Simulation summary

Formula & Case & Method & Shortest N-Cu bond length between adsorbate and surface [Å] & Largest-magnitude change in C-N bond length on adsorption (signed) [Å] & Largest-magnitude change in C-H bond length on adsorption (signed) [Å] & Largest-magnitude change in N-H bond length on adsorption (signed) [Å] \\
\hline
MeNH2 adsorbed on bare Cu(111) & coverage 1.14 × 10¹⁴ cm⁻², molecular state & r2SCAN+rVV10 & 2.08 & 0.014 & -0.007 & 0.005 \\